First-principles data

* amorphous InGaZnO4 of low density (4.75 g/cm³), O atom (bonded to 4 In at 2.06 to 2.57 Å), defect-free, quenched sample 3: HSE06 on r2SCAN geometries (remark: such values missed their lab check; a learned potential made the glass) C_Q(¹⁷O) 4.78 MHz